CoC4N2H8O4 (C2/m), sheet, 1 layer
functional: HISS
electron affinity: 2.11 eV

orthorhombic CaSr2Ba3 (Cmmm)
functional: r²SCAN
formation energy: 0.03 eV/atom

hexagonal Co (0001) surface (P6/mmm), d_slab = 6.4 Å
functional: PBEsol
remark: doubtful
magnetocrystalline anisotropy (positive for an easy axis): -0.197 meV/atom
magnetocrystalline anisotropy per area of the film (positive for an easy axis): -1.923 mJ/m²

monoclinic VMg2O3 (C2/m), neutral O vacancy defect (next to 3 Mg and 3 V), 48-atom host supercell
functional: HSE06
calculated widest gap near the Fermi level: 2.844 eV
calculated gap between filled and empty levels: 2.844 eV
net spin moment of the cell: 0.000 μB
largest spin moment on one atom: 2.317 μB

tetragonal Si7C (100) surface (I-42m), d_slab = 5.2 Å
functional: r²SCAN
ionization potential: 4.46 eV

monoclinic BiInPd4Mn2 (C2/m)
functional: r²SCAN
density of states within about 0.4 eV of the Fermi level: 0.375 states/eV per atom
spin polarisation near the Fermi level: -13.12 %
largest spin moment on one atom: 4.349 μB

Sr2Mn2OSe2F2 (I4/mmm), Bi substituting for Se, 1 in 8
functional: r²SCAN+rVV10
calculated widest gap near the Fermi level: 1.140 eV
calculated gap between filled and empty levels: 0.000 eV

Hg2Zn5Se7 (Imm2), Sb substituting for Hg, 1 in 4
functional: HSE06
substitution energy: 2.25 eV

monoclinic In3Lu3Te5Se (Cm)
functional: HSE06
energy of mixing from LuInSe2 and LuInTe2 in the R3m structure: 1.420 meV/atom

TiB (Cmcm), (100) surface, 6.5 Å film
functional: PBEsol
work function: 3.85 eV

tetragonal PdPt4Ru (110) surface (P4/mmm), d_slab = 5.8 Å
functional: MS-B86bl
remark: doubtful: it includes the strain energy of another functional's geometry
surface energy: 2.26 J/m2

cubic AlNiPdTi (F-43m)
functional: HSE06
remark: doubtful: it includes the strain energy of another functional's geometry
formation energy: -0.73 eV/atom

monoclinic In4S2Se3Te (Pm)
functional: HSE06+D3
calculated band gap: 0.72 eV

hexagonal Al3As2Sb (P63mc)
functional: HSE06
lattice constant a: 4.121 Å
lattice constant c: 20.38 Å
density: 3.906 g/cm³
mean distance to the nearest neighbour: 2.498 Å
shortest distance between two atoms: 2.470 Å

LaOAt (P4/nmm)
functional: r²SCAN+D3(BJ)
formation energy: -3.14 eV/atom

triclinic Ni5Rh4Fe4 (P-1), neutral Ni-on-Rh antisite defect, 26-atom host supercell
functional: WC
density of states within about 0.4 eV of the Fermi level: 1.052 states/eV per atom
spin polarisation near the Fermi level: -27.15 %
net spin moment of the cell: 34.73 μB
largest spin moment on one atom: 2.911 μB

triclinic BiNiAsO5 (P-1)
functional: optB88-vdW
largest spin moment on one atom: 1.593 μB

InAl3Ga2Se5S (Cm)
functional: r²SCAN-L
remark: doubtful
electron effective mass: 0.43 m_e

monoclinic Sn2AgNi3Sb (Cm)
functional: MACE-MPA-0 (machine-learned potential)
formation energy: -0.11 eV/atom

Rh4InSe8 (F-43m)
functional: LDA
density of states within about 0.4 eV of the Fermi level: 0.555 states/eV per atom

monoclinic Ga4AlInPAs5 (Cm)
functional: TPSS
remark: doubtful: it includes the strain energy of another functional's geometry
energy of mixing from InAl5PAs5 and InGa5PAs5 in the Cm structure: -0.898 meV/atom

tetragonal Pt4Rh4Mo (100) surface (I4/mmm), d_slab = 8.2 Å
functional: MS-B86bl
work function: 5.03 eV

hexagonal PdCa6Sb2 (P-62m)
functional: MACE-MPA-0 (machine-learned potential)
bulk modulus: 36 GPa

tetragonal SnAl2MgAs4 (I-42m)
functional: r²SCAN
hole mass (harmonic mean over directions): 0.246 m_e
shear modulus (Hill average): 33.44 GPa
Young's modulus (Hill average): 85.54 GPa
elastic constant C11: 93.68 GPa
elastic constant C12: 49.88 GPa
elastic constant C13: 49.64 GPa